At the GGA-PBEsol level, Ni3CuSr4Ge2Si2 (space group Fmm2) (remark: doubtful: the cell and its end members may not have kept one structure) shows an energy of mixing ΔE_mix (reference states: Sr2Ni2GeSi and Sr2Cu2GeSi, both in space group P4mm) of 7.504 meV/atom.